Computed values

A Cl atom (bonded to 3 Ru of the surface; one of 2 alike) of the adsorbed product of the step MoCl4* → MoCl3* + Cl* (earlier: MoCl5 dissociates at its bond to Cl) on clean Ru(0001) surface (adsorbed at a surface density of 0.99 × 10¹⁴ per cm²) was studied in r²SCAN ΔSCF on r²SCAN+rVV10 geometries (remark: not checked against measurements; the product may have lower forms), where its core-level Cl 2p3/2 binding-energy shift (relative to Cl bonded to H in gaseous HCl, after adding the adsorbate-free surface's work function) equals -3.61 eV, its initial-state part of the Cl 2p3/2 shift (relative to Cl bonded to H in gaseous HCl, after adding the adsorbate-free surface's work function) equals 0.87 eV and its final-state (screening) part of the Cl 2p3/2 shift (relative to Cl bonded to H in gaseous HCl, after adding the adsorbate-free surface's work function) equals -4.48 eV. Within PBEsol ΔSCF on r²SCAN+rVV10 geometries, a Cl atom (in Cl4W; bonded to W; Cl-W 2.25 Å; one of 2 alike) of the adsorbed product of the step O-H* + WCl5 → O-WCl4* + HCl on α-cristobalite SiO$_2$(101) with 4.9 Q³ silanols/nm² (adsorbed at a surface density of 0.61 × 10¹⁴ per cm²) (remark: not checked against measurements; the product may have lower forms; less sure, as electrons probably drifted into a level that the hole pulls down) is found to have a core-level Cl 2p3/2 binding-energy shift (relative to Cl bonded to H in gaseous HCl) of -1.80 eV. A Cl atom (bonded to Si; accepting 2 H bonds from O) of intact adsorbed SiH2Cl2 on amorphous Al$_2$O$_3$ with a surface OH density of 7.2 nm⁻² (adsorbed at a surface density of 0.90 × 10¹⁴ per cm²) was studied in r²SCAN ΔSCF on r²SCAN+rVV10 geometries (remark: not checked against measurements; one small patch, and a learned potential made the glass; the surface is metastable, as it has a lower form; a bond of the surface opens), where its core-level Cl 2p3/2 binding-energy shift (relative to Cl bonded to Si in gaseous SiH2Cl2) equals -2.91 eV, its initial-state part of the Cl 2p3/2 shift (relative to Cl bonded to Si in gaseous SiH2Cl2) equals -1.59 eV and its final-state (screening) part of the Cl 2p3/2 shift (relative to Cl bonded to Si in gaseous SiH2Cl2) equals -1.32 eV. A Cl atom (bonded to Si; one of 5 alike) of intact adsorbed Si2Cl6 on O-covered Ir(111) (0.25 ML, fcc sites, 2×2) (adsorbed at a surface density of 0.98 × 10¹⁴ per cm²) was studied in RPBE ΔSCF on r²SCAN+rVV10 geometries (remark: not checked against measurements; at best metastable, as a reacted form is lower; a charge-transfer final state, so the main line may lie higher), where its core-level Cl 2p3/2 binding-energy shift (relative to Cl bonded to Si in gaseous Si2Cl6, after adding the adsorbate-free surface's work function) equals -1.01 eV. Within HSE06 ΔSCF on r²SCAN+rVV10 geometries, a Cl atom (bonded to Hf of the surface; accepting an H bond from O) of reacted Si(nPr)Cl3 (split into C3H7Cl2Si (on Hf and O) and Cl (on Hf)) on hydroxylated (-111) surface of monoclinic HfO$_2$ with 2.3 terminal and 2.3 bridging OH groups per nm² (adsorbed at a surface density of 0.76 × 10¹⁴ per cm²) (remark: not checked against measurements; other products may be lower) is found to have a core-level Cl 2p3/2 binding-energy shift (relative to Cl bonded to Si in gaseous Si(nPr)Cl3) of -3.33 eV. A Cl atom (in Cl4W; bonded to W; one of 2 alike) of reacted WCl6 (split into Cl4W (on Al and Ru) and 2 × Cl (on Al and Ru)) on bare RuAl(110) surface (adsorbed at a surface density of 1.00 × 10¹⁴ per cm²) was studied in r²SCAN ΔSCF on r²SCAN+rVV10 geometries (remark: not checked against measurements; other products may be lower), where its core-level Cl 2p3/2 binding-energy shift (relative to Cl bonded to W in gaseous WCl6, after adding the adsorbate-free surface's work function) equals -2.33 eV, its initial-state part of the Cl 2p3/2 shift (relative to Cl bonded to W in gaseous WCl6, after adding the adsorbate-free surface's work function) equals -0.44 eV and its final-state (screening) part of the Cl 2p3/2 shift (relative to Cl bonded to W in gaseous WCl6, after adding the adsorbate-free surface's work function) equals -1.89 eV. Within r²SCAN ΔSCF on r²SCAN+rVV10 geometries, a Cl atom (in Cl2MoO; bonded to Mo; one of 2 alike) of reacted MoO2Cl2 (split into Cl2MoO (on N) and O (on Si)) on Si(100)-2×1 surface saturated with H–Si–Si–NH$_2$ dimers, all oriented the same way within a row (adsorbed at a surface density of 0.85 × 10¹⁴ per cm²) (remark: not checked against measurements; other products may be lower) is found to have a core-level Cl 2p3/2 binding-energy shift (relative to Cl bonded to Mo in gaseous MoO2Cl2) of -4.89 eV, an initial-state part of the Cl 2p3/2 shift (relative to Cl bonded to Mo in gaseous MoO2Cl2) of -3.29 eV and a final-state (screening) part of the Cl 2p3/2 shift (relative to Cl bonded to Mo in gaseous MoO2Cl2) of -1.60 eV.